DFT results

With DFT-PBEsol, we obtain for Co7PtPd6 [P4/mmm] a theoretical density of 11.58 g/cm3, an average nearest-neighbour interatomic distance of 2.614 Å, a length of lattice vector a of 2.639 Å, a c lattice constant of 25.66 Å and an average distance from the Co site to its 12 nearest neighbors of 2.623 Å.
With DFT-PBE, we obtain for high-temperature clinoenstatite (MgSiO₃) (+3% biaxial strain in the (001) plane, other dimensions held) a calculated minimum vertical band gap of 4.535 eV. As measured, unstrained MgSiO3 (enstatite, Pbca) has a band gap of 8.8 eV (300 K, normal-incidence specular reflectance).